Computed values

Q: What does DFT-r2SCAN give for a P-on-O substitution in bixbyite In2O3 (Ia-3) (charge state +1) (remark: such values missed their lab check, which had only other elements)?
A: The initial-state In 3d core-level shift ΔEB with respect to the perfect crystal for the atom at 3.5 Å from the defect centre is 0.23 eV and the initial-state In 3d core-level shift ΔEB with respect to the perfect crystal for the atom at 4.2 Å from the defect centre is 0.70 eV.